Computed values

the second transition state in the aqueous oxidation of the Si-H bond of Si(OSiH3)(SiH3)2-H (a cluster model of silicon's native oxide) by H2O2 (3 further explicit waters, etchant at 1 mol/L, multistep oxidation; at this point: H-O forms, Si-H breaks, O-O breaks and H transfer) was studied in B3LYP-D4/C-PCM, where its Si–H_LG distance (LG: leaving group) equals 1.603 angstrom and its modulus of the imaginary frequency ωi equals 567 cm^-1.
aqueous Si-H at a corner of a ten-atom cage cut from silicon and capped with H, as on a (111) face (dash indicates the target bond, before onset of attack) was studied in B3LYP-D4/C-PCM, where its Si–H_LG distance (LG: leaving group) equals 1.492 angstrom.
the gas-phase oxidative addition Ru(dmbd)(CO)2 + SiH2Cl2 → RuH(SiHCl2)(dmbd)(CO)2 (dmbd: 2,3-dimethylbutadiene) was studied in ωB97X-D3(BJ) (remark: the bond is only partly broken in the product), where its distance in the product between the formerly bonded Si and H atoms equals 1.90 angstrom, its Mayer bond order of the broken Si-H bond in the product equals 0.31, its product Ru-Si bond length (bond formed by the reaction) equals 2.37 angstrom, its MBO of the newly formed Ru–Si bond in the product equals 0.74, its product Ru-H bond length (bond formed by the reaction) equals 1.63 angstrom and its MBO of the newly formed Ru–H bond in the product equals 0.59.
Within B3LYP-D4/C-PCM, the transition state in the aqueous oxidation of the Si-H bond of Si(SiH3)3-H (a cluster model of silicon) by HOCl (3 further explicit waters, etchant at 1 mol/L, one-step oxidation; at this point: Si-O forms, H-O forms, Si-H breaks, O-Cl breaks and 2 H transfers) is found to have a Si–H_LG distance (LG: leaving group) of 1.627 angstrom, a modulus of the imaginary frequency ωi of 740 cm^-1, a Si-O distance (forming bond) of 2.927 angstrom and an angle between the forming bond and the leaving-group bond of 6 degrees.
Within B3LYP-D4/C-PCM, the first transition state in the aqueous cleavage of the Si-H bond of SiH(SiH3)2-H (a cluster model of silicon) by water (helped by HF) (3 further explicit waters, etchant at 1 mol/L, associative path; at this point: Si-O forms and H transfer) is found to have a Si–H_LG distance (LG: leaving group) of 1.595 angstrom, a modulus of the imaginary frequency ωi of 179 cm^-1, a Si-O distance (forming bond) of 2.031 angstrom and an angle between the forming bond and the leaving-group bond of 176 degrees.
the second transition state in the aqueous cleavage of the Si-H bond of Si(OSiH3)3-H (a cluster model of silicon's native oxide) by HF2⁻ (3 further explicit waters, etchant at 1 mol/L, associative path; at this point: Si-O breaks) was studied in B3LYP-D4/C-PCM, where its Si–H_LG distance (LG: leaving group) equals 1.481 angstrom and its modulus of the imaginary frequency ωi equals 65 cm^-1.
Within ωB97X-D3(BJ), the SiH2Cl2 + HCOOH → SiHCl2OCHO + H2 protolysis transition state in the gas phase (S = 0 pathway) is found to have a bond-breaking Si···H distance of 1.64 angstrom, a breaking-bond Si-H MBO of 0.55, a bond-breaking H···O distance of 1.19 angstrom, a breaking-bond H-O MBO of 0.49, a Si-O distance (forming bond) of 1.81 angstrom and a Mayer's bond order for the nascent silicon-oxygen bond of 0.80.
the transition state in the aqueous oxidation of the Si-H bond of SiH3-H by peracetic acid (3 further explicit waters, etchant at 1 mol/L, one-step oxidation; at this point: Si-O forms, H-O forms, Si-H breaks, O-O breaks and H transfer) was studied in B3LYP-D4/C-PCM, where its Si–H_LG distance (LG: leaving group) equals 1.587 angstrom, its modulus of the imaginary frequency ωi equals 573 cm^-1, its Si-O distance (forming bond) equals 1.781 angstrom and its angle between the forming bond and the leaving-group bond equals 65 degrees.
gaseous SiH(OH)⁺ (doublet, cation of: hydrido(hydroxo)silicon) was studied in ωB97X-D3(BJ), where its Si–H distance (center to ligand) equals 1.501 angstrom, its r(Si-O) equals 1.569 angstrom and its H–Si–O valence angle equals 112 degrees.
Within B3LYP-D4/C-PCM, the second transition state in the aqueous cleavage of the Si-H bond of Si(BH3⁻)(SiH3)(OH)-H (a cluster model of silicon with boron) by OH⁻ (3 further explicit waters, etchant at 1 mol/L, associative path; at this point: Si-H breaks) (remark: continuum solvation is poor at so high a charge) is found to have a Si–H_LG distance (LG: leaving group) of 2.151 angstrom and a modulus of the imaginary frequency ωi of 232 cm^-1.
Within ωB97X-D3(BJ), the gas-phase oxidative addition Rh(Me-amd)(CO) + SiH4 → RhH(Me-amd)(SiH3)(CO) (Me-amd: N,N'-dimethylacetamidinate) (remark: the bond is only partly broken in the product) is found to have a distance in the product between the formerly bonded Si and H atoms of 1.93 angstrom, a Mayer bond order of the broken Si-H bond in the product of 0.29, a product Rh-Si bond length (bond formed by the reaction) of 2.29 angstrom, a MBO of the newly formed Rh–Si bond in the product of 0.92, a product Rh-H bond length (bond formed by the reaction) of 1.58 angstrom and a MBO of the newly formed Rh–H bond in the product of 0.68.
Within ωB97X-D3(BJ), the homogeneous gas-phase protolytic reaction between SiHCl3 and HCOOH producing SiCl3OCHO and H2 is found to have a length of the first reactant's silicon–hydrogen bond undergoing reaction of 1.47 angstrom, a MBO of the reacting Si–H bond in reactant 1 of 0.94, a Hirshfeld atomic charge on silicon in reactant 1 of 0.35 e, a r(H-O) for the reacting bond of reactant 2 of 0.97 angstrom and a Mayer bond order of the reacting H-O bond in the second reactant of 0.95.